Simulation summary

Calculations on a Zn atom (in C2H5Zn; bonded to C, and to 2 O of the surface) of the adsorbed product of the step O-H* + ZnEt2 → O-ZnEt* + C2H6 on hydroxylated wurtzite ZnO(10-10) with 3.0 on-top OH, 3.0 μ-OH and 3.0 H2O per square nanometre (adsorption density 0.75 nm⁻²) with r²SCAN ΔSCF on r²SCAN+rVV10 geometries (remark: not checked against measurements; the product may have lower forms) yield a Zn 2p3/2 XPS shift relative to Zn bonded to 2 C in diethylzinc vapor of -1.73 eV, an initial-state part of the Zn 2p3/2 shift (relative to Zn bonded to 2 C in gaseous ZnEt2) of -0.67 eV and a final-state (screening) part of the Zn 2p3/2 shift (relative to Zn bonded to 2 C in gaseous ZnEt2) of -1.06 eV.